According to PBE0-D3(BJ) on r2SCAN+rVV10 geometries, one N2 molecule in a-Al3O3N (at one cell's lowest site, centred 2.53 Å from the nearest atom of the undisturbed glass, closest contact N to O 2.59 Å) (remark: not checked against measurements; a learned potential made the glass; bonds of the glass change; for the intact gas, which may also react with the glass) has a ΔE_sol (free gas → dissolved state, negative if exothermic) of 1.06 eV.
At the r2SCAN level, substitutional magnesium on the tin site (Mg_{Sn}) in rutile SnO2 (net spin 3 μB at charge +1 and 2 μB at charge 0) (remark: the same atoms are lower as another defect; the spin is unsure; one charge would lose its carrier to a band; this method missed its lab check) shows a (+/0) CTL above the VBM of -0.28 eV and a (+/0) CTL below the CBM of 2.06 eV.
At the LC-ωPBE-D3(BJ)/SMD//B3LYP-D4 level, H2O2-driven scission of the Hf–O bond of Hf(OH)3–OTi(OH)3, a cluster model of doped or mixed HfO2, in aqueous solution without O–O scission (3 further explicit waters, etchant at 1 mol/L, a path on which the metal first binds the new group) (remark: this method missed its lab check; the metal has fewer neighbors than in many solids, so may react far more easily than its film; the metal may hold too few waters; ωB97M-V's barriers on metals are below measured ones; forms with a further bridge, which can be much lower, were left out) shows a largest free energy barrier at 25 °C measured from the reactants or any preceding minimum of 58.5 kJ mol⁻¹ and a log10(k_Eyring/s⁻¹) per bond at 25 °C with 1 mol/L etchant of 2.5.
According to DD-r2SCAN, interstitial Ag in alpha-Al2O3 (space group R-3c) (in its lowest form at each charge) (remark: the same atoms are lower as another defect; the supercell may bias an open shell's anisotropy; not checked against measurements) has a dΔE_f/dε for (001) in-plane biaxial strain (positive in tension), q = +3, εF = 0 at the VBM of -119 meV/% and a ∂E_form/∂ε for [100] uniaxial loading with free lateral relaxation, tensile strain positive, charge +3, Fermi energy at the VBM of -42 meV/%.
At the r2SCAN level, an O atom (bonded to 3 Ga; 2.77 Å from the defect) at an O vacancy holding one H (charge +1; as H on metal; the missing O was bonded to 2 Ga and 1 Zn; nearest metals Ga at 1.6 Å, Zn at 2.4 Å, Ga at 2.4 Å, Ga at 3.1 Å and Ga at 3.1 Å) in gallium zinc oxide (amorphous, 2 Ga per 1 Zn) (remark: not checked against measurements; a learned potential made the glass; without the cell's charged background, about 0.2 eV higher per unit of positive charge; with the core hole its sign may differ) shows an initial-state chemical shift of the O 1s binding energy from its mean in the defect-free film of 0.89 eV and an initial-state contribution to the O 1s binding energy shift, referenced to the same atom with no defect present of 0.19 eV.
According to r2SCAN, an O atom (bonded to 3 Ga at 1.85 to 1.91 Å) (the higher in coupling of 2 such) in gallium zinc oxide (amorphous, 5 Ga per 1 Zn) (defect-free, quenched sample 6) (remark: such values missed their lab check; a learned potential made the glass) has a ¹⁷O NMR quadrupolar coupling parameter C_Q of 6.38 MHz and an electric field gradient asymmetry parameter of 0.30.
According to HSE06, Ga-vacancy defect near the interface of a pseudomorphically strained Al0.25Ga0.75N epilayer on GaN(0001) (3.5 Å into the Al0.25Ga0.75N from interface 2, the N face, (000-1), of GaN against Al0.25Ga0.75N, at a site bonded to 4 N) (remark: one site in one model) has a total spin magnetic moment (q = -3) of 0.00 Bohr magnetons and a closest N–N distance across the vacancy at charge -3 of 3.53 angstrom.
At the DD-RSH-CAM level, substitutional rhenium on the hafnium site (Re_{Hf}) in zircon-type HfSiO4 shows a zero-phonon transition energy for electron capture by the q = +1 defect of 5.15 eV, a Franck–Condon shift for electron capture at charge +1 of 1.94 eV, a mean phonon energy ħω for electron capture at q = +1 of 71 meV, a Huang–Rhys factor (lower bound) for electron capture in the +1 charge state of 27.2, a classical NMP barrier (e⁻ capture, initial charge state +1) of 1.34 eV and an emission peak energy for radiative electron capture in charge state +1 of 3.22 eV.
At the r2SCAN+rVV10 level, a shorted capacitor of tetragonal (P4mm) BaTiO3 (001) between Cr(001) electrodes (16 cation planes thick, ending in TiO2 below and BaO above, bcc Cr strained to fit the film, abrupt single-domain model, polarized away from the top interface, reached by spontaneous reversal from the opposite polarity) (remark: the same calculation in HSE06 missed its lab check; carriers spilled into the film in r2SCAN+rVV10, so barriers and fields reflect a pinned band edge, not the interface; electrons in the film probably pin an interface's barrier) shows a φBn at the interface where P points from the electrode into the film of -0.49 eV, an electron Schottky barrier height with polarization pointing toward the interface of 0.03 eV, a hole barrier height for polarization directed away from the interface of 2.72 eV and a hole barrier Φh at the interface with positive bound polarization charge of 2.20 eV.
At the r2SCAN+rVV10 level, GaN in the NaCl (B1) structure containing 12.5% lithium and 12.5% tantalum on the metal sites (stress-free, one quasi-random Ga36Li6Ta6N48 cell) shows an average Bader charge of Ga of 1.74 e, an average Bader charge of Ta of 2.64 e, an average Bader charge of Li of 0.89 e and an average Bader charge of N of -1.75 e.
At the r2SCAN+rVV10//rev-vdW-DF2 level, cyclo[CH(O)CHCHCHCH](ads) → CHCHCHCHCHO(ads) on Pt(111) (remark: the same calculation in rev-vdW-DF2 missed its lab check) shows an activation energy (Ea) relative to the adsorbed reactant state of 0.92 eV.
According to HSE06 on r2SCAN geometries, a Ga atom (neighbours O at 1.86, 1.88, 1.90, 1.97 and 2.00 Å; nearest metal Ga at 2.85 Å; 5.46 Å from the defect) at an O vacancy (charge +1; the missing O was bonded to 1 In and 2 Ga; nearest metals In at 2.1 Å, Ga at 2.2 Å, Ga at 2.4 Å, Ga at 2.8 Å and Ga at 2.8 Å) in indium gallium oxide (amorphous, 1 In per 5 Ga) (remark: a learned potential made the glass; this form is never the stable one in HSE06) has a s-channel spin population in the atom's projector augmented-wave sphere of 0.002 electrons, a p-electron spin moment of the atom within its PAW sphere of 0.002 electrons and a l = 2 spin population in the atom's PAW augmentation sphere of 0.001 electrons.
At the ωB97M-V/C-PCM//B3LYP-D4 level, the aqueous cleavage of the Ti-N bond of Ti(OOH)(OH)2-NHTi(OH)3 (a cluster model of titanium nitride in peroxide) by F⁻ (3 further explicit waters, etchant at 1 mol/L, a path on which the metal first binds the new group) (remark: this method missed its lab check; the change with temperature is unreliable; the metal has fewer neighbors than in many solids, so may react far more easily than its film; the metal may hold too few waters; ωB97M-V's barriers on metals are below measured ones; forms with a further bridge, which can be much lower, were left out) shows a log10(k_Eyring/s⁻¹) per bond at 80 °C with 1 mol/L etchant of 9.6.
At the PBEsol on HSE06 geometries level, the carbon–strontium complex (C_{O}–Sr_{Hf}) in monoclinic HfO2 (space group P2_1/c) (charge -1, spin 1/2, on the O site with 3 Hf at a mean 2.08 Å, about C1 symmetry, nucleus: O with 3 Hf at 2.04 to 2.15 Å, 2.71 Å from the atom with the most spin) shows a ¹⁷O isotropic hyperfine coupling constant of -8.41 MHz, an axial component of the ¹⁷O hyperfine tensor, (A∥ − A_iso)/2 of -4.72 MHz and a net spin within the atom's Voronoi cell of 0.038 electrons.
According to HSE06 ΔSCF on r2SCAN geometries, the aluminum–silicon complex (Al_{Y}–Si_{Y}) in cubic Y2O3 (space group Ia-3) (charge -1, on the Y site with 6 O at 2.28 Å and the Y site with 6 O at 2.25 to 2.33 Å, atom: Al with 4 O at 1.79 to 1.88 Å, part of the defect) (remark: such values missed their lab check, which had only other elements) has a ΔEB(Al 2p) relative to Al_Y (q = 0) of -0.72 eV.
According to PBEsol ΔSCF on r2SCAN+rVV10 geometries, a surface Zn atom (bonded to 3 S, and to Cl of the adsorbate; 2.2 Å below the adsorbate-free surface's top heavy atom) beside reacted SiCl4 (split into Cl3Si (on S and Zn) and Cl (on Zn)) on bare zinc-blende ZnS(110) (coverage 0.82 per nm²) (remark: its lab check passed, but had no case like this; its calibration, in a metal, may not carry over; other products may be lower) has a Zn 2p3/2 binding energy (referenced to the vacuum level of the adsorbate-free surface, calibrated to one measured line) of 1027.45 eV.
At the r2SCAN+rVV10 level, the reaction Cl* + H* → HCl(g) (recombinative desorption) at two top atoms that face each other across a trough (Ga-Cl and Sb-H) on otherwise clean GaSb(110) surface (1.58 nm² cell) shows a ZPVE correction to the activation barrier of -0.08 eV and a ZPE(separated products) − ZPE(initial state) of -0.02 eV.
According to ωB97M-V//ωB97X-D3(BJ), gaseous CoCp(CO)(py) (name: carbonyl(cyclopentadienyl)(pyridine)cobalt) (remark: a ground state's spin is unsure; spin-contaminated) has an E(anion, optimized) − E(anion, neutral geometry) of -0.30 eV.
According to HSE06, an O vacancy near an interface of the HfO2/SiO2/Si(001) stack (2.8 Å into the amorphous HfO2 from interface 3, the second interface of SiO2 with HfO2, at a site bonded to 4 Hf) (remark: one site in one model; a metastable level; a nearby site is lower; a lower state of another sort isn't counted; this method missed its lab check) has a Fermi energy relative to the Si VBM at which charge states +1 and 0 are equally stable of 0.33 eV, a separation of the Si conduction-band bottom from the +1/0 charge-state transition level, E_CBM − ε of 0.79 eV, a thermodynamic charge-state transition energy (+1/0) measured from the valence band top of amorphous HfO2 of 3.56 eV, an energy from the +1/0 transition level up to the amorphous HfO2 CBM of 2.00 eV, a thermodynamic charge-state transition energy (+1/0) measured from the valence band top of amorphous SiO2 of 4.19 eV and an energy from the +1/0 transition level up to the amorphous SiO2 CBM of 3.28 eV.
According to HSE06 on r2SCAN geometries, a Zn atom (bonded to 4 O at 1.96 to 2.02 Å) in gallium zinc oxide (amorphous, 1 Ga per 5 Zn) (defect-free, quenched sample 4) (remark: such values missed their lab check; a learned potential made the glass; the sign means little, as η is near 1) has a C_Q (e²qQ/h) of ⁶⁷Zn of 5.9 MHz.
At the r2SCAN level, substitutional iridium on the nitrogen site (Ir_{N}) in cubic HfN (space group Fm-3m) (remark: not checked against measurements) shows an Ir impurity formation energy, referenced to bulk Ir and N2 of 6.59 eV.
According to r2SCAN, monoclinic Sn4Ni3 (space group C2/m) (Ni3Sn4-type structure, axes b < c < a, β = 105°, in shear on (001) along [010], other stresses relaxed) has a true stress in shear at 1.4% strain of 0.94 GPa, a true stress in shear at 3.5% strain of 2.33 GPa, a true stress in shear at 7% strain of 4.52 GPa, a true stress in shear at 10.5% strain of 6.51 GPa, a true stress in shear at 14% strain of 8.20 GPa and a true stress in shear at 16.3% strain of 8.96 GPa.
At the LAK on r2SCAN geometries level, an O atom (neighbours Ga at 1.84 Å (which has 4 O), In at 2.23 Å (4 O), Zn at 2.35 Å (5 O), In at 2.40 Å (6 O); 5.22 Å from the defect) at an O vacancy holding one H (charge 0; as H on metal; the missing O was bonded to 3 In; nearest metals In at 2.0 Å, In at 2.2 Å, In at 2.3 Å, Zn at 3.1 Å and In at 3.1 Å) in amorphous InGaZnO4 (remark: a learned potential made the glass; the structure isn't a minimum in HSE06; it may ionize in a larger cell; this form is never the stable one in HSE06) shows a s-channel spin population in the atom's projector augmented-wave sphere of 0.004 electrons and a p-electron spin moment of the atom within its PAW sphere of 0.041 electrons.
According to r2SCAN, an O atom (bonded to 3 In and 1 Ga; to 2 In and 1 Ga without the defect; 2.92 Å from the defect) at an O vacancy holding two H (charge 0; as two H on metals; the missing O was bonded to 2 In, 1 Ga and 1 Zn; nearest metals Zn at 2.1 Å, In at 2.2 Å, Ga at 2.3 Å, In at 2.4 Å and In at 3.3 Å) in a-InGaZnO (In:Ga:Zn = 1:2:1) (remark: such values missed their lab check; a learned potential made the glass) has a ¹⁷O NMR quadrupolar coupling parameter C_Q of -2.63 MHz and an electric field gradient asymmetry parameter of 0.26.